First-principles data

MACE-MPA-0 (machine-learned potential) predicts that antiperovskite SnCa3O has a G_VRH of 44.41 GPa, a Young's modulus (Voigt–Reuss–Hill average) of 107.2 GPa, a second-order elastic constant C11 of 105.7 GPa, a second-order elastic constant C12 of 38.32 GPa and a second-order elastic constant C44 of 53.42 GPa.

EAM (force field) predicts that Ti2MoCo intermetallic (P4/mmm, tetragonal) has a G_VRH of 57.80 GPa, a Young's modulus (Voigt–Reuss–Hill average) of 152.7 GPa, a second-order elastic constant C11 of 196.2 GPa, a second-order elastic constant C12 of 114.7 GPa, a second-order elastic constant C13 of 123.7 GPa and a second-order elastic constant C33 of 168.0 GPa.

SevenNet-0 (machine-learned potential) predicts that Sr2WTeO8 (I-4) has a G_VRH of 25.13 GPa, a Young's modulus (Voigt–Reuss–Hill average) of 66.40 GPa, a second-order elastic constant C11 of 102.7 GPa, a second-order elastic constant C12 of 54.66 GPa, a second-order elastic constant C13 of 39.79 GPa and a second-order elastic constant C33 of 88.29 GPa.

DFT-PBE gives the tin phosphide Sn3P4 (P6_3/m, hexagonal) a G_VRH of 13.66 GPa, a Young's modulus (Voigt–Reuss–Hill average) of 36.73 GPa, a second-order elastic constant C11 of 55.16 GPa, a second-order elastic constant C12 of 34.44 GPa, a second-order elastic constant C13 of 24.80 GPa and a second-order elastic constant C33 of 77.20 GPa.

PET-OMAD-S (machine-learned potential) predicts that cubic WO3 has a G_VRH of 125.0 GPa, a Young's modulus (Voigt–Reuss–Hill average) of 318.3 GPa, a total energy with respect to the P-421m structure of 20.58 meV atom⁻¹, a polycrystalline Poisson's ratio ν (Hill average) of 0.273, a vL (polycrystal) of 7.575 km s⁻¹ and a polycrystalline shear wave velocity of 4.231 km s⁻¹.

PET-MAD-S 1.6 (machine-learned potential) gives ordered Zr0.5Ti0.5H (Pm, monoclinic) a G_VRH of 45.32 GPa and a Young's modulus (Voigt–Reuss–Hill average) of 118.7 GPa.

DFT-PBEsol predicts that ordered GaP0.5As0.5 (P3m1, trigonal) (lattice fixed to that of In2PAs) (remark: doubtful) has a G_VRH of 31.54 GPa, a Young's modulus (Voigt–Reuss–Hill average) of 62.82 GPa, a second-order elastic constant C11 of 64.19 GPa, a second-order elastic constant C12 of 2.02 GPa, a second-order elastic constant C13 of -4.59 GPa and a second-order elastic constant C33 of 72.83 GPa.

MACE-MPA-0+D3(BJ) (machine-learned potential) gives ZrSSe (P3m1, trigonal) a G_VRH of 22.57 GPa, a Young's modulus (Voigt–Reuss–Hill average) of 55.81 GPa, a second-order elastic constant C11 of 126.8 GPa, a second-order elastic constant C12 of 22.86 GPa, a second-order elastic constant C13 of 8.16 GPa and a second-order elastic constant C33 of 39.27 GPa.

DFT-PBEsol gives Cd3SSe2 (Immm, orthorhombic) a G_VRH of 33.46 GPa, a Young's modulus (Voigt–Reuss–Hill average) of 87.35 GPa, a polycrystalline Poisson's ratio ν (Hill average) of 0.305, a vL (polycrystal) of 4.184 km s⁻¹, a polycrystalline shear wave velocity of 2.215 km s⁻¹ and a Debye temperature derived from elastic moduli of 265.5 K.

DFT-r2SCAN predicts that BaCaZr2O6 (P4/mmm) (on the lattice of BaSrZr2O6) has a G_VRH of 84.21 GPa, a Young's modulus (Voigt–Reuss–Hill average) of 214.1 GPa, a second-order elastic constant C11 of 314.2 GPa, a second-order elastic constant C12 of 81.47 GPa and a second-order elastic constant C13 of 74.41 GPa.

DFT-PBEsol predicts that the yttrium scandium gallium nitride YSc2GaN4 (R-3m, rhombohedral) has a G_VRH of 102.0 GPa, a Young's modulus (Voigt–Reuss–Hill average) of 261.5 GPa, a second-order elastic constant C11 of 364.2 GPa, a second-order elastic constant C12 of 134.6 GPa and a second-order elastic constant C13 of 99.93 GPa.

PET-MAD-S 1.6 (machine-learned potential) gives In3GaAsSb3 (Amm2) a G_VRH of 22.60 GPa, a Young's modulus (Voigt–Reuss–Hill average) of 58.40 GPa, a polycrystalline Poisson's ratio ν (Hill average) of 0.292, a Vickers hardness predicted by an empirical model of 3.412 GPa, a vL (polycrystal) of 3.711 km s⁻¹ and a polycrystalline shear wave velocity of 2.011 km s⁻¹.

PET-OMat-S (machine-learned potential) predicts that the manganese cadmium nitride Mn2Cd2N (Cmmm, orthorhombic) (remark: doubtful) has a G_VRH of 29.41 GPa, a Young's modulus (Voigt–Reuss–Hill average) of 76.26 GPa, a polycrystalline Poisson's ratio ν (Hill average) of 0.296, a vL (polycrystal) of 3.670 km s⁻¹, a polycrystalline shear wave velocity of 1.974 km s⁻¹ and a Debye temperature derived from elastic moduli of 264.1 K.

DFT-PBE gives the indium arsenide InAs (P6_3mc, hexagonal) (lattice fixed to that of InSb) (remark: doubtful) a G_VRH of 18.70 GPa, a Young's modulus (Voigt–Reuss–Hill average) of 39.55 GPa, a second-order elastic constant C11 of 41.52 GPa, a second-order elastic constant C12 of 4.32 GPa, a second-order elastic constant C13 of -0.62 GPa and a second-order elastic constant C33 of 44.85 GPa. As measured, unstrained InAs (F-43m) has a shear modulus of 28 GPa and a Young's modulus of 74 GPa.

DFT (LDA) predicts that S (P3_221, trigonal) (remark: doubtful: it relaxed to a cell whose proportions differ from the given one's by over 8%) has a G_VRH of 13.74 GPa, a Young's modulus (Voigt–Reuss–Hill average) of 34.95 GPa, a second-order elastic constant C11 of 24.18 GPa, a second-order elastic constant C12 of 10.17 GPa and a second-order elastic constant C13 of 25.00 GPa. Experiment gives S (Fddd) a Young's modulus of 19.4 GPa. Experiment gives S (orthorhombic, Fddd) a shear modulus of 5.3 GPa (single crystal, 298 K, isotropic average).

PET-OMat-S+D3(BJ) (machine-learned potential) gives InCsP2S6 (Imm2, orthorhombic) a G_VRH of 8.35 GPa, a Young's modulus (Voigt–Reuss–Hill average) of 20.59 GPa, a polycrystalline Poisson's ratio ν (Hill average) of 0.232, a vL (polycrystal) of 2.764 km s⁻¹, a polycrystalline shear wave velocity of 1.632 km s⁻¹ and a Debye temperature derived from elastic moduli of 180.4 K.

PET-OMAD-S (machine-learned potential) predicts that ordered TaSi0.5Ge0.5 (Immm, orthorhombic) has a G_VRH of 62.96 GPa, a Young's modulus (Voigt–Reuss–Hill average) of 168.9 GPa, a polycrystalline Poisson's ratio ν (Hill average) of 0.341, a vL (polycrystal) of 4.656 km s⁻¹, a polycrystalline shear wave velocity of 2.285 km s⁻¹ and a Debye temperature derived from elastic moduli of 303.6 K.

MACE-MPA-0 (machine-learned potential) gives the titanium vanadium niobium silicide TiV2NbSi8 (Pmm2, orthorhombic) a G_VRH of 94.38 GPa, a Young's modulus (Voigt–Reuss–Hill average) of 232.7 GPa, a polycrystalline Poisson's ratio ν (Hill average) of 0.233, a vL (polycrystal) of 7.578 km s⁻¹, a polycrystalline shear wave velocity of 4.473 km s⁻¹ and a Debye temperature derived from elastic moduli of 616.5 K.

DFT-PBE gives ordered In0.5Ga0.5Sb (P3m1, trigonal) a G_VRH of 22.10 GPa, a Young's modulus (Voigt–Reuss–Hill average) of 55.83 GPa, a second-order elastic constant C11 of 70.29 GPa, a second-order elastic constant C12 of 26.54 GPa, a second-order elastic constant C13 of 19.10 GPa and a second-order elastic constant C33 of 84.16 GPa.

PET-OMat-S (machine-learned potential) gives SnGeSeTe (P4/mmm, tetragonal) a G_VRH of 24.67 GPa, a Young's modulus (Voigt–Reuss–Hill average) of 62.72 GPa, a second-order elastic constant C11 of 75.20 GPa, a second-order elastic constant C12 of 51.25 GPa, a second-order elastic constant C13 of 6.73 GPa and a second-order elastic constant C33 of 132.3 GPa.

MACE-MPA-0+D3(BJ) (machine-learned potential) gives Mg4GeSiO8 (F-43m, cubic) (lattice fixed to that of Mg4SnSiO8) a G_VRH of 92.44 GPa, a Young's modulus (Voigt–Reuss–Hill average) of 224.1 GPa, a second-order elastic constant C11 of 226.4 GPa, a second-order elastic constant C12 of 81.54 GPa, a second-order elastic constant C44 of 108.8 GPa and a polycrystalline Poisson's ratio ν (Hill average) of 0.212.

PBE+D3(BJ) gives 1T-HfSe2 a G_VRH of 26.94 GPa, a Young's modulus (Voigt–Reuss–Hill average) of 64.89 GPa, a second-order elastic constant C11 of 120.2 GPa, a second-order elastic constant C12 of 23.43 GPa and a second-order elastic constant C13 of 8.83 GPa.

PET-MAD-S 1.6+D3(BJ) (machine-learned potential) gives ordered W0.5Mo0.5O2 (P-6m2, hexagonal) a G_VRH of 59.51 GPa, a Young's modulus (Voigt–Reuss–Hill average) of 145.8 GPa, a second-order elastic constant C11 of 481.9 GPa, a second-order elastic constant C12 of 124.2 GPa, a second-order elastic constant C13 of 1.05 GPa and a second-order elastic constant C33 of 42.21 GPa.

PET-OMat-S+D3(BJ) (machine-learned potential) predicts that the lithium tantalum arsenide Li7TaAs4 (C2/c, monoclinic) has a G_VRH of 27.92 GPa, a Young's modulus (Voigt–Reuss–Hill average) of 69.04 GPa, a polycrystalline Poisson's ratio ν (Hill average) of 0.236, a vL (polycrystal) of 4.388 km s⁻¹, a polycrystalline shear wave velocity of 2.578 km s⁻¹ and a Debye temperature derived from elastic moduli of 328.1 K.

PET-OMat-S+D3(BJ) (machine-learned potential) gives Sc2S2Se (P-3m1, trigonal) a G_VRH of 8.77 GPa, a Young's modulus (Voigt–Reuss–Hill average) of 24.15 GPa, a second-order elastic constant C11 of 60.80 GPa, a second-order elastic constant C12 of 26.52 GPa, a second-order elastic constant C13 of 12.17 GPa and a second-order elastic constant C33 of 71.42 GPa.

rSCAN predicts that diamond cubic Si (Fd-3m, cubic) has a G_VRH of 69.72 GPa, a Young's modulus (Voigt–Reuss–Hill average) of 168.8 GPa, a second-order elastic constant C11 of 169.1 GPa, a second-order elastic constant C12 of 61.30 GPa and a second-order elastic constant C44 of 82.81 GPa. In the lab, it shows a shear modulus of 64.1 GPa, a Young's modulus of 160 GPa (diamond), a C11 of 166 GPa (diamond, single crystal, pure), a C12 of 64.4 GPa (single crystal) and a C44 of 80 GPa (cubic, single crystal, 298 K, adiabatic).

PET-MAD-S 1.6 (machine-learned potential) predicts that the aluminum indium nitride Al2InN3 (Immm, orthorhombic) has a G_VRH of 144.2 GPa, a Young's modulus (Voigt–Reuss–Hill average) of 360.4 GPa, a polycrystalline Poisson's ratio ν (Hill average) of 0.249, a vL (polycrystal) of 8.497 km s⁻¹, a polycrystalline shear wave velocity of 4.911 km s⁻¹ and a Debye temperature derived from elastic moduli of 759.6 K.

DFT (LDA) gives zinc-blende CdO a G_VRH of 15.30 GPa, a Young's modulus (Voigt–Reuss–Hill average) of 43.99 GPa, a second-order elastic constant C11 of 126.1 GPa, a second-order elastic constant C12 of 113.7 GPa and a second-order elastic constant C44 of 27.56 GPa.

PBEsol+D3 gives SiC (F-43m, cubic) (lattice fixed to that of GeC) a G_VRH of 155.0 GPa, a Young's modulus (Voigt–Reuss–Hill average) of 325.6 GPa, a second-order elastic constant C11 of 282.1 GPa, a second-order elastic constant C12 of 40.01 GPa and a second-order elastic constant C44 of 182.9 GPa. Experiment gives unstrained SiC (cubic, F-43m) a C11 of 390 GPa. Experiment gives unstrained SiC (β, F-43m) a shear modulus of 186 GPa, a C12 of 142 GPa (single crystal, 298 K) and a C44 of 256 GPa (single crystal, 298 K). Experiment gives unstrained SiC (β, cubic, F-43m) a Young's modulus of 430 GPa.

MACE-MPA-0 (machine-learned potential) gives the vanadium nickel silicide VNiSi4 (R-3m, rhombohedral) a G_VRH of 57.21 GPa, a Young's modulus (Voigt–Reuss–Hill average) of 146.3 GPa, a second-order elastic constant C11 of 176.9 GPa, a second-order elastic constant C12 of 92.61 GPa, a second-order elastic constant C13 of 68.26 GPa and a second-order elastic constant C33 of 179.0 GPa.

Stillinger-Weber (force field) gives CdHgZn2S4 (P3m1) (P3m1 order with 30% unlike pairs) a G_VRH of 32.37 GPa, a Young's modulus (Voigt–Reuss–Hill average) of 85.85 GPa, a second-order elastic constant C11 of 133.7 GPa, a second-order elastic constant C12 of 59.45 GPa, a second-order elastic constant C13 of 55.90 GPa and a second-order elastic constant C33 of 130.8 GPa.

PET-MAD-S 1.6 (machine-learned potential) predicts that the silver zinc indium selenide AgZn2InSe4 (Pm, monoclinic) has a G_VRH of 18.35 GPa and a Young's modulus (Voigt–Reuss–Hill average) of 49.24 GPa.